Calculated properties

## twinned bicrystal of MnP-type NiSi with fluorine in the interstices of its (101) twin boundary, with 0.99 solute atoms per square nanometre
RPBE results
remark: not checked against measurements; a lower structure may exist
E_seg at the most stable site vs. the same site type in bulk NiSi (negative if bound): -1.81 eV